{"compound": "Nb4AlGeC2", "space_group": "P-6m2", "method": "DFT-r2SCAN", "Ge 4p orbital occupancy per atom": 2.7, "band center ε_4p − E_F of occupied Ge states [eV]": -3.42, "C 2p orbital occupancy per atom": 3.1, "band center ε_2p − E_F of occupied C states [eV]": -4.70}
{"compound": "C8H8N18O8", "space_group": "P-1", "method": "r²SCAN+rVV10", "bulk modulus divided by modulus of rigidity": 2.63, "longitudinal sound velocity v_L [km/s]": 3.91, "transverse elastic wave velocity v_t [km/s]": 1.97, "average acoustic velocity [km/s]": 2.20, "θ_Debye [K]": 306, "minimum lattice thermal conductivity κ_min [W/(m·K)]": 0.95}
{"compound": "Ni6Al3Si", "space_group": "P21/m", "method": "DFT-r2SCAN", "small-sphere absorption in water over the 400–700 nm range [μm²/μm³]": 24, "small-sphere absorption in water over the 700–1350 nm range [μm²/μm³]": 7.1}
{"compound": "Ba2Rh4Ge5", "space_group": "Cmcm", "method": "DFT-r2SCAN", "average net Bader charge per Ba atom [e]": 1.25, "average net Bader charge per Rh atom [e]": -0.67, "average net Bader charge per Ge atom [e]": 0.04}
{"compound": "SrMgPt", "space_group": "P-62m", "method": "DFT-r2SCAN", "color coordinate L*": 83, "CIELAB a*": -4, "colour coordinate b*": 18, "C* (CIELAB color)": 18}
{"compound": "C7H5BrCl2O2", "space_group": "P-1", "method": "r²SCAN+rVV10", "C 2p orbital occupancy per atom": 2.6, "occupied C 2p band center relative to the valence band maximum [eV]": -5.75, "H 1s orbital occupancy per atom": 0.6, "occupied H 1s band center relative to the valence band maximum [eV]": -6.14, "O 2p orbital occupancy per atom": 4.4, "occupied O 2p band center relative to the valence band maximum [eV]": -5.32}
{"compound": "CoPuO4(OH)2", "space_group": "P-1", "method": "r²SCAN+U", "effective density of states in the valence band at 300 K [per cm³]": 1.6e+20, "VB1–VB2 splitting in the spin channel of the VBM [eV]": 0.16, "energy offset to the valence-band maximum of the other spin channel [eV]": 0.06}
{"compound": "Tl3MoCl7", "space_group": "Cm", "method": "r²SCAN+U+rVV10", "V/N [A^3/atom]": 30.1}
{"compound": "rozenite (FeSO4·4H2O)", "method": "r²SCAN+U+rVV10", "average Bader volume per Fe atom [Å³]": 9.6, "average Bader volume per H atom [Å³]": 1.8, "average Bader volume per S atom [Å³]": 3.5, "average Bader volume per O atom [Å³]": 15.9}
{"compound": "Rb2NaScF6", "space_group": "Fm-3m", "method": "DFT-r2SCAN", "heat of formation [eV atom⁻¹]": -3.59}
{"compound": "C6H7ClN2O3", "space_group": "P21/c", "method": "r²SCAN+rVV10", "electron effective mass m_e* along the b direction [m_0]": 6.6, "conduction-band effective mass at 5° from [101] [m_0]": 15}
{"compound": "CaAtBr", "space_group": "C2/m", "method": "DFT-HSE06", "calculated bandgap [eV]": 4.44}
{"compound": "Y2C2F", "space_group": "C2/c", "method": "DFT-r2SCAN", "PDOS(E_F) of yttrium 4d orbitals per eV per atom of Y": 0.32, "PDOS(E_F) of carbon 2p orbitals per eV per atom of C": 0.21, "PDOS(E_F) of fluorine 2p orbitals per eV per atom of F": 0.027}
{"compound": "Cu2RhO2(SeO4)", "space_group": "C2/c", "method": "r²SCAN+U", "V_zz at the Cu nucleus [×10²¹ V/m²]": 6.99, "EFG asymmetry parameter η at the Cu site": 0.71, "magnitude of the Cu quadrupole coupling constant [MHz]": 37.2, "Cu NQR frequency ν_NQR (highest line) [MHz]": 20.1, "V_zz at the Rh nucleus [×10²¹ V/m²]": -1.78, "EFG asymmetry parameter η at the Rh site": 0.23}
{"compound": "SrRhCu2", "space_group": "R-3m", "method": "DFT-r2SCAN", "Rh 4d orbital occupancy per atom": 8.8, "band center ε_4d − E_F of occupied Rh states [eV]": -2.02, "Cu 3d orbital occupancy per atom": 9.8, "band center ε_3d − E_F of occupied Cu states [eV]": -2.99}
{"compound": "Y4CuZn2Ga", "space_group": "R-3m", "method": "DFT-r2SCAN", "C11 [GPa]": 123, "C12 [GPa]": 45.1, "C13 [GPa]": 38.6, "C33 [GPa]": 125, "C44 [GPa]": 34.3, "C14 [GPa]": -10.1}
{"compound": "K3Sb7O9S3", "space_group": "P63", "system": "Mössbauer hyperfine parameters of 121Sb", "method": "DFT-r2SCAN", "average Mössbauer isomer shift (IS) referenced to InSb [mm/s]": -3.07}
{"compound": "MgTa2Rh3", "space_group": "P4/mmm", "method": "DFT-r2SCAN", "V/N [A^3/atom]": 15.5}
{"compound": "TaNi14Al", "space_group": "P4/mmm", "method": "DFT-r2SCAN", "total magnetic moment per atom [μB per atom]": 0.40}
{"compound": "MnSbSe", "space_group": "P21/c", "method": "DFT-r2SCAN", "Se 4p orbital occupancy per atom": 4.7, "band center ε_4p − E_F of occupied Se states [eV]": -3.94}
{"compound": "RbSnBrF2", "space_group": "P21/m", "method": "r²SCAN+rVV10", "V/N [A^3/atom]": 26.0}
{"compound": "LiSrHg2F8", "space_group": "P-1", "method": "DFT-r2SCAN", "heat of formation [eV atom⁻¹]": -2.36}
{"compound": "MoP (molybdenum phosphide)", "space_group": "P-6m2", "method": "DFT-r2SCAN", "PDOS(E_F) of molybdenum 4d orbitals per eV per atom of Mo": 0.63, "PDOS(E_F) of phosphorus 3p orbitals per eV per atom of P": 0.076}
{"compound": "Na3Bi3PaTe8", "space_group": "R-3m", "method": "r²SCAN+rVV10", "total magnetic moment per atom [μB per atom]": 0.00}
{"compound": "LaYAc2O6", "space_group": "P21/c", "method": "DFT-r2SCAN", "calculated direct gap E_g,dir with spin-orbit coupling included [eV]": 4.71}
{"compound": "NaNpO2(AsO4)", "space_group": "P-1", "method": "r²SCAN+U", "unsigned on-site spin magnetic moment (Np, w/ SOC) [Bohr magnetons]": 0.74, "total spin moment (SOC included) [μB per formula unit]": 0.93}
{"compound": "C12H8CdN4O2", "space_group": "P21/c", "method": "r²SCAN+rVV10 shifted to the HSE06 gap", "RI at 589 nm (vibration direction 40° from a)": 1.67, "refractive index n for 589 nm light polarised at 37° to the c axis": 2.00, "refractive index n_b at 589 nm": 2.20}
{"compound": "Rb3K3CdBr8", "space_group": "R-3m", "method": "r²SCAN+rVV10", "effective mass of electrons in the (001) plane [m_0]": 0.52, "electron effective mass m_e* along the c direction [m_0]": 0.53}
{"compound": "Fr4TlSbCl12", "space_group": "P4/mmm", "method": "r²SCAN+rVV10", "average Bader volume per Fr atom [Å³]": 40.0, "average Bader volume per Tl atom [Å³]": 17.4, "average Bader volume per Sb atom [Å³]": 12.2, "average Bader volume per Cl atom [Å³]": 31.5}
{"compound": "NaLiCdBr4", "space_group": "Imma", "method": "r²SCAN+rVV10", "V/N [A^3/atom]": 27.1}
{"compound": "Pa6BCl15", "space_group": "Im-3m", "method": "DFT-HSE06", "largest magnitude of the magnetisation integrated over one Pa-centred atomic sphere [Bohr magnetons]": 0.91}
{"compound": "V4Fe", "space_group": "C2/m", "method": "DFT-r2SCAN", "imaginary dielectric function ε_2 (interband only) at 0.5 eV": 95, "imaginary dielectric function ε_2 (interband only) at 0.75 eV": 67, "imaginary dielectric function ε_2 (interband only) at 1 eV": 53, "imaginary dielectric function ε_2 (interband only) at 1.25 eV": 42, "imaginary dielectric function ε_2 (interband only) at 1.5 eV": 35, "imaginary dielectric function ε_2 (interband only) at 2 eV": 27}